compound; symmetry; method; result
Cu2ThLiP2; P-3m1; r2SCAN meta-GGA; "mass per unit volume 7.34 g/cc; cohesive energy of the solid 4.51 eV atom⁻¹; density of states at the Fermi level 0.336 per eV per atom"
Mo7Rb3S14F3; C2/m; r2SCAN+rVV10; "mass per unit volume 4.27 g/cc; formation energy ΔE_cp relative to the most competing phases 46 meV per atom; cohesive energy of the solid 4.71 eV atom⁻¹"
Ba3IrC3N3; P-6; r2SCAN meta-GGA; "mass per unit volume 5.15 g/cc; formation energy ΔE_cp relative to the most competing phases 199 meV per atom; cohesive energy of the solid 5.63 eV atom⁻¹; density of states at the Fermi level 0.33 per eV per atom"
OsReGd; Cmcm; r2SCAN meta-GGA; "mass per unit volume 16.03 g/cc; formation energy ΔE_cp relative to the most competing phases -34 meV per atom; cohesive energy of the solid 6.78 eV atom⁻¹; density of states at the Fermi level 0.71 per eV per atom"
Mn4ThY; F-43m; r2SCAN meta-GGA; "mass per unit volume 7.45 g/cc; cohesive energy of the solid 3.88 eV atom⁻¹; density of states at the Fermi level 0.68 per eV per atom"
W3ZrC4; P63/mmc; DFT (PBE); "mass per unit volume 13.04 g/cc; formation energy ΔE_cp relative to the most competing phases 50 meV per atom; cohesive energy of the solid 8.13 eV atom⁻¹; density of states at the Fermi level 0.14 per eV per atom"
Ru2ZrP2; I4/mmm; r2SCAN meta-GGA; "mass per unit volume 8.08 g/cc; cohesive energy of the solid 5.94 eV atom⁻¹; density of states at the Fermi level 0.336 per eV per atom"
PO2Cl3; P-1; r2SCAN+D4; "mass per unit volume 2.09 g/cc; formation energy ΔE_cp relative to the most competing phases 186 meV per atom"